## Mg₅TeSe₄ in P3m1, no. 156
r2SCAN+rVV10 results
average atomic basin volume of magnesium from Bader analysis: 6.9 Å3
average atomic basin volume of tellurium from Bader analysis: 53.9 Å3
average atomic basin volume of selenium from Bader analysis: 46.4 Å3

## quadruple perovskite strontium copper titanate
r2SCAN+U results
average volume per atom: 10.3 Å³/atom

## La₃Si₃Cl₂ in C2/m, no. 12
r2SCAN+rVV10 results
ρλ product along the least favorable axis: 332 ×10⁻¹⁶ Ω m²

## La₈AsTe₄S₃ in R-3m, no. 166
r2SCAN+rVV10 results
interband part of Im ε(ω) at a photon energy of 3 eV: 5.0
interband part of Im ε(ω) at a photon energy of 5 eV: 7.7